DFT results

r2SCAN gives Ti interstitial in a-SiO2 (charge +3, mean over cells' lowest sites) (remark: this method missed its lab check; a learned potential made the glass) a distance between Ti and the closest atom of 1.81 angstrom.
PBEsol gives Ti substituting for Zr at an ⟨a⟩-type edge dislocation on the prismatic plane in hexagonal zirconium (P63/mmc) (Burgers vector 1/3⟨11-20⟩, line along [0001], glide plane (1-100), one defect per 10.2 Å of line) a dNN(Ti) at the dislocation core of 2.87 angstrom, a q_Löwdin(Ti) at the dislocation core of 0.35 e, a distance of the lowest-energy site from the dislocation core centre of 1.8 angstrom and a Voronoi excess volume of its most favourable core site before segregation of -4.2 %.